Within r²SCAN+D3(BJ), AuAg6 (space group R-3m) (at 5 GPa) is found to have a density of states within about 0.2 eV of the Fermi energy of 0.262 states/eV per atom.